Computed values

boron nitride in F$\bar{4}$3m, No. 216, C replacing B (CB), charge 0, spin 1/2, about C3v symmetry, nucleus: B with 4 N at 1.55 to 1.60 Å, 2.56 Å from the atom with the most spin, mean of 6 alike | DD-PBE0 on HSE06 geometries (remark: this charge is never the stable one) | isotropic ¹¹B hyperfine coupling a 4.49 MHz | axial ¹¹B hyperfine coupling b (A∥ = a + 2b) 1.13 MHz | quadrupole coupling eQVzz/h of ¹¹B 0.46 MHz | net spin on the atom (in its Voronoi cell) 0.009 electrons
4H-SiC in P63mc, B on C's site next to interstitial O, 4H polytype, charge +2, spin 1/2, on the quasi-cubic site of C, about Cs symmetry, nucleus: B with 1 O at 1.32 Å and 2 Si at 1.96 Å, part of the defect and with the most spin | r2SCAN on HSE06 geometries (remark: in a test radical the isotropic part was over 25% off the all-electron value) | isotropic ¹¹B hyperfine coupling a 6.54 MHz | axial ¹¹B hyperfine coupling b (A∥ = a + 2b) 24.9 MHz
sinoite (disilicon dinitride oxide), B–vacancy complex (BSi–VO), charge 0, spin 1/2, about C1 symmetry, nucleus: B with 3 N at 1.47 to 1.48 Å, part of the defect, 3.75 Å from the atom with the most spin | PBEsol on HSE06 geometries | isotropic ¹¹B hyperfine coupling a -0.35 MHz | axial ¹¹B hyperfine coupling b (A∥ = a + 2b) 0.72 MHz | quadrupole coupling eQVzz/h of ¹¹B 3.01 MHz | net spin on the atom (in its Voronoi cell) 0.025 electrons
silicon-I, B–Pt complex (BSi–PtSi), charge 0, spin 1/2, about C3v symmetry, nucleus: B with 3 Si at 2.06 to 2.07 Å and 1 Pt at 2.16 Å, part of the defect and with the most spin | DD-PBE0 on HSE06 geometries | isotropic ¹¹B hyperfine coupling a 16.9 MHz | axial ¹¹B hyperfine coupling b (A∥ = a + 2b) 14.1 MHz | quadrupole coupling eQVzz/h of ¹¹B 0.20 MHz | net spin on the atom (in its Voronoi cell) 0.231 electrons
alpha-quartz silica in P3$_{2}$21, No. 154, B–F complex (B$_\text{Si}$–F$_\text{i}$), charge -1, spin 1/2, about C1 symmetry, nucleus: B with 3 O at 1.36 to 1.37 Å, part of the defect, 3.24 Å from the atom with the most spin | r2SCAN on HSE06 geometries (remark: in a test radical the isotropic part was over 25% off the all-electron value) | isotropic ¹¹B hyperfine coupling a -0.12 MHz | axial ¹¹B hyperfine coupling b (A∥ = a + 2b) 0.51 MHz